Computed values

DD-RSH-CAM gives an interstitial Co atom in zinc-blende aluminium phosphide a nearest-neighbor Co-P distance (charge state +2) of 2.39 Å and a nearest-neighbor Co-Al distance (charge state +1) of 2.49 Å.